{"formula": "chalcopyrite MgSiAs₂", "xc": "r²SCAN with spin–orbit coupling", "intrinsic conductivity normalised by the relaxation time τ at 900 K [×10¹⁸ per Ω m s]": 0.00046}
{"formula": "orthorhombic K₂CuP", "sg": "Cmcm, no. 63", "xc": "r²SCAN with spin–orbit coupling", "remark": "The undoped crystal's own electrons and holes change the coefficient by 10 μV/K or more up to 10¹⁸ per cm³ at 900 K, and the second set's often at heavier doping and lower temperature too. Those values hang on the gap, and on giving electrons and holes the same relaxation time. r2SCAN usually makes a gap too narrow. HSE06 gives these bands a gap of 1.88 eV", "ratio of a-axis electrical conductivity to relaxation time at 900 K without doping [×10¹⁸ per Ω m s]": 0.0016, "ratio of b-axis electrical conductivity to relaxation time at 900 K without doping [×10¹⁸ per Ω m s]": 0.0017, "intrinsic c-axis conductivity per unit relaxation time (σ_c/τ) at T = 900 K [×10¹⁸ per Ω m s]": 0.0069}
{"formula": "orthorhombic Cu₂CdGeSe₂S₂", "sg": "Fmm2, no. 42", "xc": "r²SCAN with spin–orbit coupling", "remark": "The undoped crystal's own electrons and holes change the coefficient by 10 μV/K or more up to 10¹⁸ per cm³ at 600 K and up to 10¹⁹ at 900 K, and the second set's often at heavier doping and lower temperature too. Those values, of which some even have their sign reversed, hang on the gap, and on giving electrons and holes the same relaxation time. r2SCAN usually makes a gap too narrow. HSE06 gives these bands a gap of 1.19 eV", "intrinsic conductivity normalised by the relaxation time τ at 300 K [×10¹⁸ per Ω m s]": 0.00018, "intrinsic conductivity normalised by the relaxation time τ at 600 K [×10¹⁸ per Ω m s]": 0.053, "intrinsic conductivity normalised by the relaxation time τ at 900 K [×10¹⁸ per Ω m s]": 0.43}
{"formula": "cubic MoSBr", "sg": "F4̄3m, no. 216", "xc": "r²SCAN with spin–orbit coupling", "remark": "The undoped crystal's own electrons and holes change the coefficient by 10 μV/K or more up to 10¹⁸ per cm³ at 600 K and up to 10²⁰ at 900 K, and the second set's often at heavier doping and lower temperature too. Those values, of which some even have their sign reversed, hang on the gap, and on giving electrons and holes the same relaxation time. r2SCAN usually makes a gap too narrow. HSE06 gives these bands a gap of 1.72 eV; The holes are so heavy that they may hop rather than move in bands, which the calculation assumes", "intrinsic conductivity normalised by the relaxation time τ at 600 K [×10¹⁸ per Ω m s]": 0.0012, "intrinsic conductivity normalised by the relaxation time τ at 900 K [×10¹⁸ per Ω m s]": 0.049}
{"formula": "chalcopyrite InAlAs₂", "xc": "r²SCAN with spin–orbit coupling", "ratio of a-axis electrical conductivity to relaxation time at 900 K without doping [×10¹⁸ per Ω m s]": 0.0017, "intrinsic c-axis conductivity per unit relaxation time (σ_c/τ) at T = 900 K [×10¹⁸ per Ω m s]": 0.0017}
{"formula": "monoclinic InTeS", "sg": "P2₁/c, no. 14", "xc": "r²SCAN with spin–orbit coupling", "remark": "The undoped crystal's own electrons and holes change the coefficient by 10 μV/K or more up to 10¹⁹ per cm³ at 300 K, up to 10²⁰ at 600 K and up to 10²⁰ at 900 K, and the second set's often at heavier doping and lower temperature too. Those values hang on the gap, and on giving electrons and holes the same relaxation time. r2SCAN usually makes a gap too narrow. HSE06 gives these bands a gap of 0.46 eV", "intrinsic conductivity normalised by the relaxation time τ at 300 K [×10¹⁸ per Ω m s]": 0.39, "intrinsic conductivity normalised by the relaxation time τ at 600 K [×10¹⁸ per Ω m s]": 3.1, "intrinsic conductivity normalised by the relaxation time τ at 900 K [×10¹⁸ per Ω m s]": 7.6}
{"formula": "orthorhombic CdZnTeSe", "sg": "I2₁2₁2₁, no. 24", "xc": "HSE06 with spin–orbit coupling", "ratio of a-axis electrical conductivity to relaxation time at 900 K without doping [×10¹⁸ per Ω m s]": 0.00056, "ratio of b-axis electrical conductivity to relaxation time at 900 K without doping [×10¹⁸ per Ω m s]": 0.00057, "intrinsic c-axis conductivity per unit relaxation time (σ_c/τ) at T = 900 K [×10¹⁸ per Ω m s]": 0.00058}
{"formula": "tetragonal Hf₂RuPdSb₂", "sg": "I4̄2d, no. 122", "xc": "r²SCAN with spin–orbit coupling", "remark": "The undoped crystal's own electrons and holes change the coefficient by 10 μV/K or more up to 10¹⁸ per cm³ at 900 K, and the second set's often at heavier doping and lower temperature too. Those values hang on the gap, and on giving electrons and holes the same relaxation time. HSE06 gives these bands a gap of 1.12 eV", "ratio of a-axis electrical conductivity to relaxation time at 600 K without doping [×10¹⁸ per Ω m s]": 0.0015, "ratio of a-axis electrical conductivity to relaxation time at 900 K without doping [×10¹⁸ per Ω m s]": 0.053, "intrinsic c-axis conductivity per unit relaxation time (σ_c/τ) at T = 600 K [×10¹⁸ per Ω m s]": 0.0012, "intrinsic c-axis conductivity per unit relaxation time (σ_c/τ) at T = 900 K [×10¹⁸ per Ω m s]": 0.040}
{"formula": "triclinic BaAg₂GeSe₃S", "sg": "P1, no. 1", "xc": "r²SCAN with spin–orbit coupling", "remark": "The undoped crystal's own electrons and holes change the coefficient by 10 μV/K or more up to 10¹⁹ per cm³ at 900 K, and the second set's often at heavier doping and lower temperature too. Those values hang on the gap, and on giving electrons and holes the same relaxation time. r2SCAN usually makes a gap too narrow. HSE06 gives these bands a gap of 1.13 eV", "undoped electrical conductivity over relaxation time along the best-conducting direction at 300 K [×10¹⁸ per Ω m s]": 1.1e-05, "undoped electrical conductivity over relaxation time along the best-conducting direction at 600 K [×10¹⁸ per Ω m s]": 0.011, "undoped electrical conductivity over relaxation time along the best-conducting direction at 900 K [×10¹⁸ per Ω m s]": 0.14, "electrical conductivity divided by relaxation time (undoped, second-best conducting axis, 300 K) [×10¹⁸ per Ω m s]": 9.8e-06, "electrical conductivity divided by relaxation time (undoped, second-best conducting axis, 600 K) [×10¹⁸ per Ω m s]": 0.0096, "electrical conductivity divided by relaxation time (undoped, second-best conducting axis, 900 K) [×10¹⁸ per Ω m s]": 0.12}
{"formula": "rhombohedral NaInSe₂", "sg": "R3̄m, no. 166", "xc": "HSE06 with spin–orbit coupling", "intrinsic conductivity normalised by the relaxation time τ at 900 K [×10¹⁸ per Ω m s]": 0.00028}
{"formula": "trigonal YGaI", "sg": "P3̄m1, no. 164", "xc": "HSE06 with spin–orbit coupling", "ratio of a-axis electrical conductivity to relaxation time at 300 K without doping [×10¹⁸ per Ω m s]": 27, "ratio of a-axis electrical conductivity to relaxation time at 600 K without doping [×10¹⁸ per Ω m s]": 32, "ratio of a-axis electrical conductivity to relaxation time at 900 K without doping [×10¹⁸ per Ω m s]": 39, "intrinsic c-axis conductivity per unit relaxation time (σ_c/τ) at T = 300 K [×10¹⁸ per Ω m s]": 8.5, "intrinsic c-axis conductivity per unit relaxation time (σ_c/τ) at T = 600 K [×10¹⁸ per Ω m s]": 8.2, "intrinsic c-axis conductivity per unit relaxation time (σ_c/τ) at T = 900 K [×10¹⁸ per Ω m s]": 7.4}
{"formula": "orthorhombic BaYAuSe₃", "sg": "Cmcm, no. 63", "xc": "r²SCAN with spin–orbit coupling", "ratio of a-axis electrical conductivity to relaxation time at 900 K without doping [×10¹⁸ per Ω m s]": 0.0010, "ratio of b-axis electrical conductivity to relaxation time at 900 K without doping [×10¹⁸ per Ω m s]": 0.00027, "intrinsic c-axis conductivity per unit relaxation time (σ_c/τ) at T = 900 K [×10¹⁸ per Ω m s]": 0.00041}
{"formula": "tetragonal YB₄", "sg": "P4/mbm, no. 127", "xc": "HSE06 with spin–orbit coupling", "intrinsic conductivity normalised by the relaxation time τ at 300 K [×10¹⁸ per Ω m s]": 240, "intrinsic conductivity normalised by the relaxation time τ at 600 K [×10¹⁸ per Ω m s]": 240, "intrinsic conductivity normalised by the relaxation time τ at 900 K [×10¹⁸ per Ω m s]": 240}
{"formula": "monoclinic Sb₂SeS₂", "sg": "C2/m, no. 12", "xc": "HSE06 with spin–orbit coupling", "intrinsic conductivity normalised by the relaxation time τ at 900 K [×10¹⁸ per Ω m s]": 0.0021}
{"formula": "tetragonal MgHgCd₂S₄", "sg": "I4̄2m, no. 121", "xc": "r²SCAN with spin–orbit coupling", "intrinsic conductivity normalised by the relaxation time τ at 900 K [×10¹⁸ per Ω m s]": 0.00029}
{"formula": "monoclinic AgPb₂Br₅", "sg": "C2/c, no. 15", "xc": "r²SCAN with spin–orbit coupling", "intrinsic conductivity normalised by the relaxation time τ at 900 K [×10¹⁸ per Ω m s]": 0.00024}